At the DFT (r2SCAN) level, an O atom (bonded to 3 In and 1 Zn; 3.30 Å from the defect) at interstitial H (charge +1; as a hydroxyl; nearest metals In at 2.6 Å, In at 2.7 Å, In at 2.8 Å, Ga at 2.8 Å and In at 2.9 Å) in a-InGaZnO (In:Ga:Zn = 3:1:2) (remark: such values missed their lab check; a learned potential made the glass) shows a ¹⁷O quadrupole coupling C_Q (eQV_zz/h) of -1.05 MHz and an EFG tensor asymmetry of 0.43. At the transition-state theory on ωB97M-V//r2SCAN+rVV10 level, (cyclopentadienyl)tris(dimethylamido)hafnium adsorbed on a full inhibitor layer of butanoic acid (bound by nPrCOOH + OH* → C4H7O2* + H2O; 3.4 per nm²) on amorphous SiO$_{2}$ with 4.1×10¹⁴ OH/cm² (lateral cell area 1.45 nm², under 10 Pa of gas) (remark: not checked against measurements; one patch of a glass that a learned potential made; the slab has a lower form; with estimated vibrations) shows a log10 θ$_{eq}$ of the intact molecule at 250 °C, neglecting reactions of -6.8.